Computed values

Zr-substituted perovskite SrTiO3 (1 Zr on Ti sites per 4 formula units), (001) film at -2% biaxial strain, space group P4; LDA (remark: not checked against measurements; for one orientation of the dopants); strain energy relative to the stress-free cell 20.7 meV per formula unit; mean in-plane stress (positive if tensile) -4.4 GPa
N(CH3)3 adsorbate on the aluminum-terminated (001) face of θ-CuAl2; RPBE//rev-vdW-DF2 (remark: the same calculation in rev-vdW-DF2 missed its lab check); adsorption energy (negative if bound) -0.21 eV; formation energy (against CH4(g), NH3(g) and H2(g)) 2.95 eV
amorphous HfO2 surface with an OH density of 6.7 nm⁻², reaction [CHO2]* + HfCp(NMe2)3 → NMe2* + [CHO2]Hf(C5H5)(NMe2)2* (HfCp(NMe2)3 = (cyclopentadienyl)tris(dimethylamido)hafnium) at a full inhibitor layer of HCOOH (bound by HCOOH + OH* → CHO2* + H2O; 6.7 per nm²), less one molecule per cell,, 1.19 nm² cell, gas at 10 Pa; transition-state theory on r2SCAN+rVV10 (remark: not checked against measurements; from a constrained structure, not a true saddle; one patch of a glass that a learned potential made; the top may be a constrained point on the way into the layer; with estimated vibrations); Arrhenius activation energy of the reaction from the adsorbed state (250 °C) 0.55 eV; log10 of the prefactor of the reaction from the adsorbed state in s⁻¹ (250 °C) 8.1; log10 of the rate constant of the reaction from the adsorbed state in s⁻¹ (250 °C) 2.8; log10 of the reverse rate constant in s⁻¹ (250 °C) 5.2; log10 of the forward rate per site in s⁻¹, ignoring the reverse reaction (250 °C) -3.2
diamond-cubic Ge in Fd-3m, Ru migration by the interstitial mechanism, path: the lowest for long-range travel, charge 0; r2SCAN (remark: this method missed its lab check); lowest principal value of the saddle's elastic dipole less the ground state's orientation average (positive if it expands the crystal) 1.9 eV; middle principal value of the saddle's elastic dipole less the ground state's orientation average (positive if it expands the crystal) 2.9 eV; highest principal value of the saddle's elastic dipole less the ground state's orientation average (positive if it expands the crystal) 5.7 eV
Al-terminated Al3Ta(110) surface with one Al atom at 5.3 Å depth replaced by Sb; RPBE on rescaled rev-vdW-DF2 geometries (remark: the same calculation in rev-vdW-DF2 missed its lab check on pure metals); substitution energy (Sb taken from gaseous SbH3 minus 3/2 H2, Al returned to solid Al) 0.50 eV
Ba-doped polar orthorhombic Hf0.5Zr0.5O2 (Pca2₁) with Ba on 3.12% of cation sites and charge-compensating vacancies on 1.56% of O sites, (111) film at -3% biaxial strain, one quasi-random Zr16Hf15BaO63 cell; r2SCAN+rVV10; effective coordination number of Ba 6.9; mean bond length of Ba 2.570 Å; effective coordination number of Hf 6.6; mean bond length of Hf 2.106 Å; effective coordination number of Zr 6.6; mean bond length of Zr 2.123 Å
Al interstitial in a-HfO2, Fermi level at mid-gap; DD-PBE0 on r2SCAN geometries (remark: not checked against measurements; a learned potential made the glass); most stable charge state 3 e
β-Si3N4 in P63/m, nitrogen antisite on the silicon site (N_Si), charge 0, C1 symmetry, local vibrational mode: the 2nd highest of 3 found about its light atoms, in a phonon gap; PBEsol at r2SCAN's lattice (remark: its lab check passed, but had no case like this; further local modes may be missing); harmonic wavenumber 786 cm-1